Calculated properties

crystal	symmetry	case	functional	result
tetragonal BaFeCoP$_{2}$	I$\bar{4}$m2	$\mathrm{V_{Co}}^{0}$ defect, 25-atom cell	r²SCAN	mean density of states in a window of roughly ±0.4 eV centred on E$_{F}$ 0.470 states/eV per atom
CdSnO3	P21/m	(010) surface, 11.4 Å film	MACE-MPA-0 (machine-learned potential)	γ$_{surf}$ 0.99 J m-2
orthorhombic ScGe$_{3}$	Cmcm	-	HSE	calculated band gap 0.00 eV
triclinic Pb$_{5}$ZnS$_{5}$Te	P1	$\mathrm{V_{Pb}}^{0}$ defect (next to 3 S), 24-atom cell	HISS	calculated maximum bandgap in the neighbourhood of the Fermi energy 1.330 eV; calculated energy gap between occupied and unoccupied states 0.621 eV